DFT results

compound  symmetry  case  method  remark  surface energy per unit area [J/m²]  lab value
ZrNbSi  Pnma  (101) surface  DFT-r2SCAN  -  2.22  -
HfTi5Cr6Ge6(001) surface  P2_1/m  -  DFT-r2SCAN  -  2.05  -
Ba2Hg6ScCr3Os4O24  R-3  (10-11) surface  r²SCAN+rVV10  may be polar  1.23  -
Ba6SrBr14  R-3  (14-50) surface  DFT-r2SCAN  -  0.24  -
Fe9Ge  C2  (510) surface  DFT-r2SCAN  -  2.11  -
Sn2B2O7(021) surface  C2/m  -  DFT-r2SCAN  -  0.91  -
Mn2O(PO4)  C2/c  (001) surface  DFT-r2SCAN  -  0.77  -
CoGa4Al(112) surface  I4/mcm  no spin  DFT-r2SCAN  -  1.08  -
LuFe4As2(211) surface  P4_2/mnm  -  DFT-r2SCAN  -  1.26  -
Cu6FeO8(111) surface  Fm-3m  -  DFT-r2SCAN  -  0.84  -
Zr6Ta2NbC2N7  R3m  (10-11) surface  DFT-r2SCAN  -  2.23  -
nitrogen(IV) oxide (NO2)  P-1  (100) face  r²SCAN+rVV10  -  0.14  -
Cu3Sn  Pmma  (010) surface  DFT-PBEsol  -  0.99  -
V4MnFe3  P4/mmm  (118) surface  DFT-r2SCAN  -  2.81  -
Sr2NiIrO6  P21/c  (011) surface  r²SCAN+U  may be polar  1.34  -
MnPdGa4(110) surface  I4/mmm  -  DFT-r2SCAN  -  0.94  -
bismuth(III) phosphate (BiPO4)  P2_13  (110) face  DFT-r2SCAN  -  0.63  -
Tl2Ge2S5(11-1) surface  C2/c  -  DFT-r2SCAN  -  0.15  -
HfTi2Cr3Ge3(122) surface  Amm2  -  DFT-PBEsol  -  2.21  -
MnCu2(111) surface  P4/nmm  -  DFT-r2SCAN  -  1.73  -
AsS2(21-2) surface  P2_1  -  r²SCAN+rVV10  -  0.22  -
Al2O3  P61  (10-11) surface  DFT-r2SCAN  -  1.47  Al2O3 (phase not stated): mean surface energy = 0.905 J/m² (polycrystal)
NbV2C2(0001) surface  R-3m  -  DFT-r2SCAN  -  2.28  -
NaCdAs(001) surface  P4/nmm  -  DFT-r2SCAN  -  0.27  -
SrPtAl(0001) surface  P-6m2  -  DFT-r2SCAN  -  0.87  -
Ca4ScO4N(001) surface  I4/mmm  -  DFT-r2SCAN  -  0.65  -
La2Mn3Ni4Ga3(11-20) surface  P6/mmm  -  DFT-r2SCAN  -  1.41  -
AgAuNb4Br4F24(01-1) surface  P-1  -  r²SCAN+rVV10  -  0.20  -
barium sulphate (BaSO4)  P6_222  (10-10) face  DFT-r2SCAN  -  0.31  -
BaB3C2N(011) surface  Pmma  -  DFT-r2SCAN  -  0.75  -
Sc2Au4ZnAl(01-11) surface  P-3m1  -  DFT-r2SCAN  -  1.48  -
FeRhAl2(104) surface  P4/mmm  -  DFT-r2SCAN  -  1.94  -